{"formula": "ordered BaHg0.5Zn0.5O2", "sg": "#123", "case": "neutral mercury-site vacancy, 32-atom supercell, +2% in-plane biaxial strain, (001)-oriented in the ordered crystal's frame, pure-element reservoirs", "xc": "GGA-PBEsol", "remark": "doubtful: it includes the strain energy of another functional's geometry", "formation energy [eV]": 1.54}
{"formula": "In2GaAlSb4", "sg": "Pm", "case": "neutral Al interstitial, 32-atom cell, from the pure elements", "xc": "PET-MAD-S 1.6+D3(BJ) (machine-learned potential)", "formation energy [eV]": 1.31}
{"formula": "ordered ZnS0.25Se0.25Te0.5", "sg": "#38", "case": "neutral selenium-site vacancy, 32-atom supercell, referenced to the pure elements", "xc": "PET-OMat-S (machine-learned potential)", "formation energy [eV]": 3.01}
{"formula": "Ge3N4", "sg": "I-43d", "case": "neutral H interstitial, 28-atom cell, Ge-rich", "xc": "GGA-PBEsol", "remark": "doubtful: it includes the strain energy of another functional's geometry", "formation energy [eV]": 1.11}
{"formula": "TiTaWN3", "sg": "#156", "case": "neutral tungsten antisite on the titanium site, 24-atom supercell, referenced to the pure elements", "xc": "GGA-PBEsol", "formation energy [eV]": 2.40}
{"formula": "GaAl2N3", "sg": "#156", "case": "neutral aluminum-site vacancy (site 1 of 2), 24-atom supercell, referenced to the pure elements", "xc": "r²SCAN", "remark": "doubtful: it includes the strain energy of another functional's geometry", "formation energy [eV]": 9.10}
{"formula": "AlB2P3", "sg": "#156", "case": "neutral phosphorus antisite on the boron site (site 2 of 2), 24-atom supercell, referenced to the pure elements", "xc": "PET-OMat-S+D3(BJ) (machine-learned potential)", "formation energy [eV]": 2.04}
{"formula": "In5P4As", "sg": "Cm", "case": "neutral In vacancy (site 5 of 5), 30-atom cell, from the pure elements", "xc": "SevenNet-l3i5 (machine-learned potential)", "formation energy [eV]": 2.76}
{"formula": "ordered Ge0.125Si0.875", "sg": "#6", "case": "neutral germanium-site vacancy (site 2 of 2), germanium-rich, 32 atoms/cell", "xc": "GGA-PBEsol", "formation energy [eV]": 3.35}
{"formula": "LuCu5", "sg": "#119", "case": "neutral copper-site vacancy (16-fold site), 24-atom supercell at -2% equibiaxial strain parallel to (001), Cu-rich growth conditions", "xc": "GGA-PBEsol", "formation energy [eV]": 1.39}
{"formula": "C15b MgCu4Sn", "case": "neutral magnesium antisite on the tin site, 24-atom supercell, referenced to the pure elements", "xc": "r²SCAN", "formation energy [eV]": 0.10}
{"formula": "ordered Hf0.5Ti0.5SnS4", "sg": "#156", "case": "neutral sulfur-site vacancy (site 2 of 8), 36-atom supercell, referenced to the pure elements", "xc": "PET-OMAD-S (machine-learned potential)", "remark": "doubtful: it includes the strain energy of another functional's geometry", "formation energy [eV]": 1.53}